Calculations on Be3ZnTe4 (P3m1, No. 156) with r²SCAN+rVV10 yield a mass per unit volume of 5.25 g cm⁻³, an energy relative to competing phases of 28 meV/atom and a cohesive energy per atom of 3.37 eV atom⁻¹.
Calculations on CdI2-type GeTe2 with r²SCAN+D4 yield a mass per unit volume of 6.35 g cm⁻³, an energy relative to competing phases of 135 meV/atom and a total DOS at the Fermi energy of 0.61 per eV per atom.